First-principles data

Within r²SCAN, Cu in No. 225 ([110] tensile deformation with full transverse and shear relaxation) is found to have a separation of the neighboring copper atoms pulled apart most under tensile loading to 0% strain of 2.527 Å, a separation of the neighboring copper atoms pulled apart most under tensile loading to 1% strain of 2.552 Å, a separation of the neighboring copper atoms pulled apart most under tensile loading to 2.5% strain of 2.590 Å, a separation of the neighboring copper atoms pulled apart most under tensile loading to 5% strain of 2.653 Å, a separation of the neighboring copper atoms pulled apart most under tensile loading to 6.2% strain of 2.685 Å and a separation of the neighboring copper atoms pulled apart most under tensile loading to 7.5% strain of 2.716 Å.